Ga4AlAs5 in I-4m2 / PET-OMAD-S (machine-learned potential) / cell volume per atom 22.8 A^3/atom
ordered HfSn0.5Si0.5O4 in Cmm2 / HSE06 / cell volume per atom 11.1 A^3/atom
SrCuGe in P63/mmc / r2SCAN+D3(BJ)-ATM / cell volume per atom 23.0 A^3/atom
Ba2Pt2RhAuB4 in C222 / PBEsol / cell volume per atom 17.4 A^3/atom
MgCdPd3Si in R3m / vdW-DF3-opt2 / cell volume per atom 16.3 A^3/atom
ordered Cd0.75Zn0.25O in I4/mmm / PBEsol / cell volume per atom 12.2 A^3/atom
Sc2BiAs in R-3m / r2SCAN-L / cell volume per atom 23.6 A^3/atom
WNi3 in I4/mmm / WC / cell volume per atom 11.5 A^3/atom
MgNbPd6 in P4/mmm / PET-OMAD-S (machine-learned potential) / cell volume per atom 14.9 A^3/atom
NaAg3ZrS4 in P-43m / r2SCAN / cell volume per atom 25.4 A^3/atom
Sn2GePb5 in Cmm2, +2% biaxial strain in the (001) plane / r2SCAN / cell volume per atom 38.2 A^3/atom
Ti2Au3 in C2/m / MACE-MPA-0 (machine-learned potential) / cell volume per atom 17.2 A^3/atom